Computed values

Task: estimate the r²SCAN result for As replacing Si at the (111) twin boundary in NiSi with the MnP structure (1 solute atom per 1.14 nm²) (remark: not checked against measurements).
Answer: segregation energy from a substitutional site in bulk NiSi (negative if bound) (most stable site) -0.31 eV